Simulation summary

| compound | symmetry | case | measured | theory | remark | result |
|---|---|---|---|---|---|---|
| orthorhombic FrHO | Cmc21 | sulfur substitutional on oxygen, S doping level: 25% | - | RS-DDH | - | theoretical maximum gap around the Fermi energy 3.800 eV; theoretical occupied-unoccupied gap 3.800 eV |
| Ti3Si5C8 | Cm | Al substituting for Si (site 5 of 5), 1 in 10 | - | WC | - | theoretical maximum gap around the Fermi energy 1.211 eV; theoretical occupied-unoccupied gap 0.000 eV |
| thortveitite (Sc2Si2O7) | - | niobium substitutional on silicon, substituted fraction x = 1/8 | - | HSE06 | - | theoretical maximum gap around the Fermi energy 4.212 eV; theoretical occupied-unoccupied gap 1.906 eV; total magnetization of the cell 1 Bohr magnetons; largest local spin magnetic moment μ_spin 0.458 Bohr magnetons |
| trigonal CdI2 | P-3m1 | - | CdI2 (phase not stated): band gap 3.1 eV (bulk) | HISS | - | theoretical maximum gap around the Fermi energy 3.577 eV; theoretical occupied-unoccupied gap 3.577 eV |
| trigonal Cd5ZnSe3Te3 | P3m1 | - | - | Hartree-Fock | - | theoretical maximum gap around the Fermi energy 6.846 eV; theoretical occupied-unoccupied gap 6.846 eV |
| monoclinic ordered CsNa0.5Li1.5As | Pm | - | - | evGW@r2SCAN | - | theoretical maximum gap around the Fermi energy 1.425 eV; theoretical occupied-unoccupied gap 1.425 eV |
| MgSc2VO6 | P1 | - | - | PBEsol0 | - | theoretical maximum gap around the Fermi energy 3.662 eV; theoretical occupied-unoccupied gap 3.662 eV; largest local spin magnetic moment μ_spin 0.814 Bohr magnetons |
| ilmenite-type MgSiO3 | - | tantalum substitutional on magnesium, substituted fraction x = 1/8 | undoped MgSiO3 (enstatite, Pbca): band gap 8.8 eV (300 K, normal-incidence specular reflectance) | optB88-vdW | - | theoretical maximum gap around the Fermi energy 4.630 eV; theoretical occupied-unoccupied gap 1.083 eV |
| monoclinic Li2MnF5 | C2/c | neutral manganese-site vacancy, periodic cell with 32 atoms | - | HSE06 | - | theoretical maximum gap around the Fermi energy 2.711 eV; theoretical occupied-unoccupied gap 2.711 eV; total magnetization of the cell 3 Bohr magnetons; largest local spin magnetic moment μ_spin 2.636 Bohr magnetons |
| monoclinic CsAuF4 | C2/m | cobalt substitutional on gold (site 2 of 2), substituted fraction x = 1/4 | - | DD-r2SCANH | - | theoretical maximum gap around the Fermi energy 7.124 eV; theoretical occupied-unoccupied gap 7.124 eV; total magnetization of the cell 4 Bohr magnetons; largest local spin magnetic moment μ_spin 3.372 Bohr magnetons |
| monoclinic CaV2O6 | C2/m | - | - | HSE06 | - | theoretical maximum gap around the Fermi energy 4.588 eV; theoretical occupied-unoccupied gap 4.588 eV |
| hexagonal BaNiO3 | P63mc | aluminum substitutional on nickel, substituted fraction x = 1/6 | - | HSE06 | doubtful: the cell isn't fully relaxed | theoretical maximum gap around the Fermi energy 2.504 eV; theoretical occupied-unoccupied gap 0.657 eV; total magnetization of the cell 1 Bohr magnetons; largest local spin magnetic moment μ_spin 0.180 Bohr magnetons |